crystal	system	method	remark	result
unsupported (011) nanosheet comprising 8 cationic layers of orthorhombic Pca21-ZrO2	P along c, adsorption of 1 OH⁻ on the P+ surface and 1 H⁺ on the P− surface per 38 Å²	HSE06 on r2SCAN+rVV10 geometries	not checked against measurements; rough, as the bare film leaves this phase	reaction energy ΔE per +/− charge pair deposited on the surfaces of the adsorbate-free slab, with H2O as reactant (negative if downhill) -0.554 eV
unsupported (011) nanosheet comprising 8 cationic layers of orthorhombic Pca21-Hf0.5Zr0.5O2	c-axis polarization, alternating hafnium and zirconium planes, HCl uptake of 3 per 37 Å² per side	r2SCAN on r2SCAN+rVV10 geometries	not checked against measurements; includes the effect of the field from its faces' net charge; it may have no barrier to the lower form; rough, as the bare film leaves this phase; only metastable	adsorption energy per HCl relative to the bare film (negative if favorable) -1.008 eV
freestanding HfO2 membrane with (110) faces and 6 cation layers, derived from the tetragonal P42/nmc polymorph	Miller indices referred to a 3.6 × 3.6 × 5.2 Å cell, 2 H2O adsorbed per 26 Å² surface cell on each side	r2SCAN on r2SCAN+rVV10 geometries	the same calculation in r2SCAN+rVV10 missed its lab check; it may have no barrier to the lower form; the bare film was held to its symmetry; only metastable	adsorption energy per H2O relative to the bare film (negative if favorable) -1.853 eV